1. Au3Sn2Bi2 (space group C2/m), (110) surface, 4.0 Å film: r²SCAN+SOC (remark: doubtful) average DOS within approximately ±0.2 eV of the Fermi level 0.481 states/eV per atom
2. InGaAs2 (space group P4/mmm): rSCAN theoretical E<sub>gap</sub> 0.0 eV [observed: Ga0.5In0.5As (alloy): band gap = 0.8 eV (polycrystal, 100 K, direct, n = 5e16 to 2.5e18 cm-3, photoconductivity)]
3. cubic MnMoNbTa (space group F-43m): DFT-PBEsol (remark: without LO-TO splitting) top zone-centre optical mode 243 cm^-1
4. orthorhombic ZnCdMg<sub>2</sub>O<sub>4</sub> (space group Cmmm): hybrid DFT (HSE06) (remark: doubtful: it includes the strain energy of another functional's geometry) mixing energy relative to Cd<sub>3</sub>ZnO<sub>4</sub> and Mg<sub>3</sub>ZnO<sub>4</sub> in the Cmmm structure 57.15 meV per atom
5. triclinic Zr<sub>2</sub>BrCl<sub>3</sub>I<sub>4</sub> (space group P1): HSE06+D3 crystallographic density D<sub>x</sub> 3.863 g/cc, mean NN distance 2.557 angstrom, cell length a 7.055 angstrom, lattice constant b 7.784 angstrom, c lattice constant 7.797 angstrom, nearest-neighbor distance averaged over Br atoms 2.475 angstrom
6. Zr3Au2In (space group P4/mmm), W substituting for Zr (next to 4 Au, 4 In and 4 Zr), 1 in 12: r²SCAN+SOC average DOS within approximately ±0.4 eV of the Fermi level 0.823 states/eV per atom
7. (1 0 1)-oriented tetragonal Ga<sub>10</sub>NiLa<sub>2</sub> surface (space group I4/mmm), thickness t = 4.2 Å: DFT (r2SCAN) mean NN distance 2.574 angstrom, distance between the top and bottom atomic planes of the slab 3.402 angstrom, closest atom–atom distance 2.326 angstrom
8. rhombohedral CoLa<sub>2</sub>Ba (space group R3m): DFT (r2SCAN) cell length a 4.151 angstrom, c lattice constant 29.97 angstrom